{"formula": "intermetallic Ag₃In₃Au₂", "sg": "Pmm2", "case": "at 4 GPa", "xc": "DFT (PBE)", "average DOS within approximately ±0.2 eV of the Fermi level [states/eV per atom]": 0.247}
{"formula": "NbSTe", "sg": "P3̄m1", "xc": "PBE+D3(BJ)", "average DOS within approximately ±0.2 eV of the Fermi level [states/eV per atom]": 0.613}
{"formula": "zirconium silver boride (ZrAg₃B₂)", "sg": "P6/mmm", "xc": "r2SCAN meta-GGA", "average DOS within approximately ±0.2 eV of the Fermi level [states/eV per atom]": 0.343}
{"formula": "CaMgSn2", "sg": "P4/mmm", "xc": "DFT (PBEsol)", "average DOS within approximately ±0.2 eV of the Fermi level [states/eV per atom]": 0.431}